{"formula": "tetragonal Cs₅AuO₂Te", "sg": "P4/mmm", "case": "+0.75% axial strain in the [001] direction", "xc": "GGA-PBEsol", "remark": "doubtful", "electron effective mass [m_e]": 0.56}